formula & space group & system & functional & remark & result & measured \\
\hline
tetragonal Hg$_{3}$SSe$_{2}$ & I$\bar{4}$m2 & lattice fixed to that of Cd$_{3}$SSe$_{2}$ & r²SCAN0 & doubtful: the run may have ended in a false, metastable or unconverged electronic or spin state & calculated smallest direct gap 0.195 eV & - \\
monoclinic SrH$_{2}$PbO$_{2}$BrCl & Cm & - & AM05 & - & calculated smallest direct gap 3.373 eV & - \\
ilmenite-type LiNbO$_{3}$ & R$\bar{3}$ & - & DFT-LDA & - & calculated smallest direct gap 4.043 eV & LiNbO3 (R3c): smallest direct gap 4.3 eV (single crystal, 298 K, direct transition) \\
cubic ZnO & F$\bar{4}$3m & uniaxially strained by -0.8% along [110] & HSE & - & calculated smallest direct gap 2.366 eV; ΔE vs. the undeformed cell 0.308 meV atom⁻¹; σ (uniaxial, tension positive) -1.031 GPa & unstrained ZnO (zinc blende, F-43m): band gap 3.27 eV \\